* RuNi3InSi7 in Cmc21, far pair: HSE12s density of states within about 0.4 eV of the Fermi level 0.208 states/eV per atom
* Mo3Nb in P4/mmm, neutral missing molybdenum atom (v_{Mo}) (next to 8 Mo), 32-atom supercell: r2SCAN meta-GGA density of states within about 0.4 eV of the Fermi level 0.656 states/eV per atom